{"compound": "inverse spinel O₄SnZn₂", "space_group": "P4₁22, no. 91", "system": "substitutional K on the Sn site", "method": "DD-RSH-CAM", "remark": "this charge state isn't settled", "nearest-neighbor K-O distance (charge state +3) [Å]": 2.41, "Δr(K) from the lattice site, q = +3 [Å]": 2.03, "nearest-neighbor K-O distance (charge state +2) [Å]": 2.47, "Δr(K) from the lattice site, q = +2 [Å]": 1.81, "nearest-neighbor K-O distance (charge state +1) [Å]": 2.43, "Δr(K) from the lattice site, q = +1 [Å]": 1.66}
{"compound": "argutite (GeO₂)", "system": "K at an interstitial site", "method": "DD-RSH-CAM", "nearest-neighbor K-O distance (charge state +1) [Å]": 2.15}
{"compound": "bromellite (BeO)", "system": "K at an interstitial site", "method": "DFT-HSE06", "remark": "this charge state isn't settled", "nearest-neighbor K-O distance (charge state -1) [Å]": 2.10}